Computed values

HSE06 on r2SCAN+rVV10 geometries gives o-ZrO₂ (Pca2₁, polar) with 3.12% of O sites vacant and uncompensated ((111) thin film biaxially strained by -2%, Zr₃₂O₆₂ simulation cell) (remark: not checked against measurements) a calculated band gap (counting any defect levels) of 2.29 eV.

HSE06 predicts that a double S vacancy on adjacent sites of the same plane in free-standing monolayer 1T-PtS₂ (remark: the defect holds the carrier little better than the perfect sheet does; such values missed their lab check) has a transition level above valence band (-1/-2) of 2.92 eV, a transition level below conduction band (-1/-2) of -0.23 eV and a transition level relative to the vacuum level (-1/-2) of -4.10 eV.

r2SCAN gives an In atom (bonded to 5 O at 2.03 to 2.32 Å) in amorphous indium-zinc oxide (1:2 In:Zn) (melt-quench model no. 1, without defects) (remark: such values missed their lab check, which had only other elements; a learned potential made the glass; the sign means little, as η is near 1) a quadrupole coupling C_Q of ¹¹⁵In of -310 MHz and a field-gradient asymmetry η of 0.91.

PBEsol predicts that Si-doped o-ZrO₂ (Pca2₁) at 12.5% of the cation sites, with the dopants layered in successive adjacent cation planes perpendicular to a (zero stress, Zr₂₈Si₄O₆₄ supercell, single domain, axis 1 ∥ long axis, axis 3 ∥ P (fluorite reference)) (remark: not checked against measurements) has an elastic constant C44 of 76 GPa, an elastic constant C55 of 62 GPa and an elastic constant C66 of 101 GPa.